DFT results

B2 RuAl in Pm-3m
functional: Meep, on r²SCAN
contrast of the mask's dense lines: 99.9 %
mask's difference in best focus between two pitches: 15.8 nm

SrPd4P2 in P42/mnm
functional: r²SCAN
volume: 16.8 Å³ per atom

PbAl2O(BO3)2 in R32
functional: r²SCAN
volume: 14.2 Å³ per atom

Y4ZnS2 in Cmcm, (023) surface
functional: r²SCAN
surface energy: 1.02 J/m²

geikielite (MgTiO3) in No. 148
functional: derived from HSE06, and from the Bethe-Salpeter equation (on r²SCAN's bands, from G0W0's gap), with any spin-orbit correction
photon energy of the first bright exciton, with its try's spin-orbit shift: 4.89 eV

Zn2SnS4 in I-4
functional: r²SCANh
computed least direct gap: 2.61 eV
computed band gap with spin-orbit coupling: 2.59 eV
density: 4.01 g/cm³
energy above competing phases: 42 meV/atom

Fe8Ir in No. 139
functional: Meep, on r²SCAN
wire-grid extinction ratio at 248 nm: 22.8 dB
wire-grid transmittance at 248 nm: 49 %

LiPmTe2 in No. 166
functional: HSE06
remark: 4f levels left out
computed band gap: 1.36 eV

MoPd3 in No. 166
functional: r²SCAN
net magnetic moment: 0.00 μB per atom

Cu2MgSnS4 in No. 121
functional: r²SCAN+rVV10
shear modulus: 26 GPa
Young's modulus: 69 GPa

CaPdIn4 in No. 51, spin-orbit: if heavy
functional: r²SCAN
logarithmic mean energy of the phonons that couple in r2SCAN, with any correction for spin-orbit coupling: 8.4 meV
London penetration depth without defects in r2SCAN, with any correction for spin-orbit coupling: 52 nm
coherence length without defects in r2SCAN, with any correction for spin-orbit coupling: 3600 nm
product of λ and the phonons' mean square energy in r2SCAN, with any correction for spin-orbit coupling: 49 meV²

Ga2VO4 in No. 74
functional: r²SCAN+U
volume: 10.4 Å³ per atom